Calculations on the fluorite calcium fluoride(311) surface (d_slab = 6.5 Å) with GGA-PBEsol yield an E_vac − E_CBM of 1.8 eV.
Calculations on the Ba4TeI4(110) surface (space group C2/m) (d_slab = 9.2 Å) with BEEF-vdW yield an E_vac − E_CBM of 2.8 eV.
Calculations on the (11-20) surface of CaSn2Te3 (space group P-3m1) (11.1 Å film) with LDA yield an E_vac − E_CBM of 4.1 eV.
Calculations on the ScAsS(100) surface (space group P4/nmm) (d_slab = 10.9 Å) with HISS yield an E_vac − E_CBM of 4.2 eV.